Simulation summary

heterostructure of monolayer WS2 on polar monolayer CuGaP2Se6, 2×2 WS2 on the Cu side of a 1×1 polar layer strained to match, P toward WS2 by r2SCAN+rVV10 (remark: not checked against measurements) → valence band maximum relative to the vacuum above (at Γ in the supercell's folded zone) -5.727 eV, share of the valence band maximum on layer 1 from the bottom 100 %, share of the valence band maximum on layer 2 from the bottom 0.00 %, conduction band minimum relative to the vacuum above (at Γ in the supercell's folded zone) -4.421 eV, share of the conduction band minimum on layer 1 from the bottom 95 %, share of the conduction band minimum on layer 2 from the bottom 5 %